First-principles data

compound & symmetry & system & theory & remark & result \\
\hline
a-SiO2 (4.1 OH/nm²) & - & band of the bend of OH bonded to Si (mixed with the Si-O stretch of OH bonded to Si; the lower in wavenumber of 2 such; 3 modes per cell) at the reacting site after the step O-H* + HfCl4 → O-HfCl3* + HCl, A_cell = 1.5 nm² & rev-vdW-DF2 & not checked against measurements; one small patch, and a learned potential made the glass; the product may have lower forms & per-cell infrared absorption intensity for light polarized normal to the surface 30 km/mol \\
ScN & Fm-3m & in shear on (110) along [1-10], other stresses relaxed & r²SCAN & - & Sc-N bond length (most elongated bond of this type) under a shear strain of 0% 2.249 angstrom; Sc-N bond length (most elongated bond of this type) under a shear strain of 1.4% 2.265 angstrom; Sc-N bond length (most elongated bond of this type) under a shear strain of 3.5% 2.291 angstrom \\
oxidative attack of aqueous HO2⁻ on the Ga–As bond of the Ga(OH)2(H2O)–AsH2 cluster model of GaAs & - & 3 additional explicit water molecules, 1 M etchant, stepwise oxidation & ωB97M-V/SMD//B3LYP-D4 & this method missed its lab check; includes the metal's uptake of water; the metal may hold too few waters & Gibbs energy of the fourth transition state relative to the separated reactants, Ga-As breaks and 2 H transfers, 25 °C -257.3 kJ mol⁻¹ \\
5-layer stack of H-MoTe2 in AbA CaC BcB CaC AbA stacking & - & stacking listed bottom to top, anions in uppercase & HSE06 on r²SCAN+rVV10 geometries & not checked against measurements & vacuum-aligned VBM at Γ (upper-side vacuum) -5.200 eV; VBM weight on layer 1 from the bottom 9 %; VBM weight on layer 2 from the bottom 27 %; VBM weight on layer 3 from the bottom 28 %; VBM weight on layer 4 from the bottom 27 %; VBM weight on layer 5 from the bottom 9 % \\
GaSb & F-43m, cubic & iron on the gallium sublattice at the Sb-core 30° Shockley partial dislocation, Burgers vector 1/6⟨112⟩, line along ⟨110⟩, glide plane (111), core structure: glide set, with its core atoms paired along the line, one defect per 17.3 Å of line & r²SCAN & this method missed its lab check in Si; includes the potential of a charged line, which depends on the cell & binding energy to the dislocation (positive = attractive) at a Fermi level 0.09 eV above the VBM 0.40 eV; binding energy to the dislocation (positive = attractive) at a Fermi level 0.36 eV above the VBM 0.44 eV \\
CdSe & P6_3mc, hexagonal & wurtzite phase, under uniaxial tensile stress in the [10-10] direction & GGA-PBEsol & the same calculation in r2SCAN missed its lab check & theoretical tensile strength, taken at the first true-stress peak 7.60 GPa \\
H interstitial defect in the vicinity of the orthorhombic Hf0.5Zr0.5O2(100)/a-SiO2 interface & - & 6.2 Å into the orthorhombic Hf0.5Zr0.5O2 from interface 2, bonded to 1 O at charge +1, bonded to 1 Hf + 1 Zr at charge -1, Fermi level at the VBM of orthorhombic Hf0.5Zr0.5O2, against H2 molecules & r²SCAN & one site in one model; the H stays a proton, with its electrons on the stack's own atoms; not checked against measurements & E^f (q = 0) 2.46 eV \\
V_O–N complex near the o-Hf0.5Zr0.5O2(100)/a-Al2O3 interface & - & d_int = 0.7 Å (in a-Al2O3, from interface #1) & HSE & one site in one model; a lower structure may be missing; not checked against measurements & binding energy (positive if bound) relative to a free N atom (Fermi level at mid-gap of orthorhombic Hf0.5Zr0.5O2) 2.54 eV \\
GaAlSb2 & P-4m2 & Se on Sb's site, an ordered alloy, in the growth that favours it most, with chemical potentials relative to the elements of -1.61 eV for Se and -0.41 eV for Sb & r²SCAN+rVV10 with HSE06 band edges & not checked against measurements & formation energy (charge +1, Fermi level at VBM) 0.19 eV; formation energy (charge -1, Fermi level at VBM) 2.69 eV; E_form (EF at midgap) 0.73 eV \\
Si & - & defect pair of Al on a lattice site and Ni at an interstitial site, spin state with total moment 1 μB for defect charge 0 and 0 μB for defect charge -1 & HISS + one-dimensional multiphonon theory with HSE06 coupling & other routes probably dominate; depends on where the coupling is taken; such values missed their lab check badly, and real capture can be far faster & direct non-radiative multiphonon capture cross-section for electrons at 300 K, defect initially in charge state 0 9.7e-19 cm² \\
amorphous indium-gallium oxide (1:2 In:Ga) & - & O atom (bonded to 3 Ga; 2.88 Å from the defect) at an O vacancy holding one H (charge -1; as H on metal; the missing O was bonded to 3 Ga; nearest metals Ga at 1.9 Å, Ga at 2.1 Å, Ga at 2.4 Å, Ga at 2.7 Å and Ga at 3.4 Å) & HSE06 on r²SCAN geometries & such values missed their lab check; a learned potential made the glass; it may ionize in a larger cell; metals trap two of the electrons, and in HSE06 such forms are almost never as stable as charge +1 & ¹⁷O quadrupole coupling constant (C_Q) 5.76 MHz \\
GaN & P63mc & Be on Ga's site at the perfect basal screw dislocation, Burgers vector 1/3⟨11-20⟩, line along ⟨11-20⟩, core structure: shuffle set, in the middle of a six-membered ring, one defect per 12.7 Å of line & r²SCAN & this method missed its lab check in Si & binding energy to the dislocation (positive = attractive) at a Fermi level 0.16 eV above the VBM 1.16 eV; binding energy to the dislocation (positive = attractive) at a Fermi level 2.15 eV above the VBM 0.71 eV \\
cubic Y2O3 & - & defect pair of a substitutional F impurity at the O site and a substitutional Si impurity at the Y site, charge 0, on the Y site with 6 O at 2.25 to 2.33 Å, atom: Si with 3 O at 1.70 to 1.71 Å and 3 Y at 2.90 to 3.01 Å, part of the defect & r²SCAN ΔSCF & such values missed their lab check; the frozen core may make Si's shifts 10 to 20% too large & Si 2p core-level binding energy shift relative to substitutional Si on the Y site in charge state +1 -1.72 eV; initial-state Si 2p binding-energy shift with respect to the Si_Y defect with charge +1 -1.22 eV; core-hole screening contribution to the Si 2p binding-energy shift with respect to substitutional Si_Y with charge +1 -0.50 eV \\
the gas-phase protolysis Si(CH3)(N(CH3)2)(NH2)2 + NH3 → Si(N(CH3)2)(NH2)3 + CH4 & - & - & ωB97X-D3(BJ) & - & Si-N distance (new bond, first product) 1.72 angstrom; Mayer bond order (MBO) of the newly formed Si–N bond in the first product 1.22; charge on Si in the first product from Hirshfeld population analysis 0.47 e; newly formed H–C bond distance in product 2 1.10 angstrom; Mayer bond order of the new H-C bond in the second product 1.00 \\
m-HfO2 & - & defect pair of a substitutional In impurity at the Hf site and a substitutional Sn impurity at the Hf site, charge 0, spin 1/2, about C1 symmetry, nucleus: O with 2 Hf at 2.01 to 2.04 Å and 1 In at 2.20 Å, 2.8 Å from the atom with the most spin & r²SCAN on HSE06 geometries & a lower, rearranged state exists; in a test radical the isotropic part was over 25% off the all-electron value & ¹⁷O Fermi contact term -5.83 MHz; uniaxial hyperfine constant b of the oxygen-17 nucleus (A∥ = a + 2b) -7.84 MHz \\
Zn vacancy with added H near the interface of amorphous Al2O3 on ZnO(11-20) & - & 2.3 angstroms inside the ZnO from interface 1 & HISS & one site in one model; not checked against measurements & binding energy Eb referenced to an isolated H atom, positive for a bound state, with the defect charge unchanged at +1 4.83 eV; binding energy Eb referenced to an isolated H atom, positive for a bound state, with the defect charge unchanged at 0 5.42 eV; binding energy Eb referenced to an isolated H atom, positive for a bound state, with the defect charge unchanged at -1 5.44 eV; BE w.r.t. free H atom (positive = bound, midgap EF in ZnO) 5.41 eV; H binding energy Eb (free-atom reference, positive if bound, EF at the ZnO CBM) 3.71 eV \\